DFT results

According to ωB97M-V/SMD//B3LYP-D4, the second transition state in the aqueous cleavage of the Ge-Ge bond of GeH(GeH3)2-GeH3 (a cluster model of germanium) by HF2⁻ with NH4⁺ (3 further explicit waters, etchant at 1 mol/L, its parts already together, direct path with no adduct; at this point: H transfer) (remark: the vibrations don't confirm a saddle) has a bond order (Wiberg) of the Ge–Ge linkage to the departing fragment of 0.04, a q$_{IAO}$(central Ge) of 0.57 e and a leaving Ge atom charge (IAO) of -0.23 e. At the ωB97M-V/SMD//B3LYP-D4 level, the first transition state in the aqueous oxidation of the Ge-Ge bond of Ge(OGeH3)3-GeH3 (a cluster model of germanium under its native oxide) by H2O2 (3 further explicit waters, etchant at 1 mol/L, multistep oxidation; at this point: Ge-O forms and 2 H transfers) shows a bond order (Wiberg) of the Ge–Ge linkage to the departing fragment of 0.89, a q$_{IAO}$(central Ge) of 1.30 e, a leaving Ge atom charge (IAO) of 0.23 e and a bond order (Wiberg) of the nascent Ge–O bond of 0.35.